DFT results

Formula, System, Functional, Remark, Transition level above valence band of 4H-SiC (+2/+1) [eV], Transition level above valence band of 4H-SiC (+1/0) [eV], Transition level above valence band of 4H-SiC (0/-1) [eV]
a Si vacancy near the interface of SiO2 on 4H-SiC(11-20), "5.3 Å into the 4H-SiC from interface 2, at a site bonded to 4 C", HISS, one site in one model; the defect moves or rebonds away from this site; the same calculation in HSE06 missed its lab check, 1.42, 2.29, 1.92